Computed values

amorphous ternary oxide containing indium and gallium in a mole ratio of 1 to 5, H atom (neighbours Ga at 1.65 Å (which has 4 O), Ga at 2.05 Å (5 O); nearest O at 2.52 and 2.62 Å) at an O vacancy holding one H (charge 0; as H on metal; the missing O was bonded to 3 Ga; nearest metals Ga at 1.8 Å, Ga at 2.0 Å, Ga at 2.7 Å, Ga at 3.1 Å and Ga at 3.4 Å); HSE06 on r2SCAN geometries (remark: not checked against measurements; a learned potential made the glass; this form is never the stable one in HSE06); isotropic ¹H hyperfine coupling: 5.3 MHz; principal ¹H hyperfine value (smallest in size): 4.2 MHz; principal ¹H hyperfine value (middle in size): 4.6 MHz; principal ¹H hyperfine value (largest in size): 7.0 MHz
amorphous ternary oxide containing gallium and zinc in a mole ratio of 2 to 1, H atom (neighbours Ga at 1.60 Å (which has 3 O), Ga at 2.00 Å (3 O); nearest O at 2.62 and 2.83 Å) at an O vacancy holding one H (charge 0; as H on metal; the missing O was bonded to 3 Ga; nearest metals Ga at 1.6 Å, Ga at 2.1 Å, Ga at 2.1 Å, Zn at 3.4 Å and Ga at 3.5 Å); LAK on r2SCAN geometries (remark: not checked against measurements; a learned potential made the glass; this form is never the stable one in HSE06); isotropic ¹H hyperfine coupling: 63.8 MHz; principal ¹H hyperfine value (smallest in size): 52.9 MHz; principal ¹H hyperfine value (middle in size): 55.1 MHz; principal ¹H hyperfine value (largest in size): 83.5 MHz
amorphous In-Zn oxide (In:Zn = 1:1), H atom (neighbours Zn at 1.74 Å (which has 4 O), Zn at 1.76 Å (4 O); nearest O at 2.30 and 2.36 Å) with the most spin in its sphere at interstitial H (charge 0; as H on metal; nearest metals Zn at 1.7 Å, Zn at 1.8 Å, In at 3.0 Å, In at 3.1 Å and Zn at 3.2 Å); r2SCAN (remark: a learned potential made the glass; the structure isn't a minimum in HSE06; this form is never the stable one in HSE06); isotropic ¹H hyperfine coupling: 688 MHz; principal ¹H hyperfine value (smallest in size): 685 MHz; principal ¹H hyperfine value (middle in size): 688 MHz; principal ¹H hyperfine value (largest in size): 690 MHz
amorphous mixed oxide of indium, gallium and zinc in the atomic proportions 1:1:4, H atom (neighbours Zn at 1.63 Å (which has 3 O), Ga at 1.83 Å (4 O); nearest O at 2.42 and 2.43 Å) at an O vacancy holding one H (charge 0; as H on metal; the missing O was bonded to 2 Ga and 2 Zn; nearest metals Zn at 1.4 Å, Ga at 1.9 Å, Ga at 2.3 Å, Zn at 2.6 Å and Zn at 3.0 Å); LAK on r2SCAN geometries (remark: not checked against measurements; a learned potential made the glass; this form is never the stable one in HSE06); isotropic ¹H hyperfine coupling: 113 MHz; principal ¹H hyperfine value (smallest in size): 110 MHz; principal ¹H hyperfine value (middle in size): 112 MHz; principal ¹H hyperfine value (largest in size): 117 MHz